Computed values

When a neutral In atom on Si's site in −1.5% biaxially strained Si(001)-2×1 with H termination (in-plane supercell area of 2.29 nm²) is calculated with RPBE//r2SCAN+rVV10 (remark: r2SCAN+rVV10 missed its lab check), the segregation energy from the ninth atomic layer to the sixth atomic layer, negative if favorable is -0.02 eV and the segregation energy from the ninth atomic layer to the top atomic layer, with that site's H gone to the gas as ½ H2 (negative if favourable) is -0.68 eV.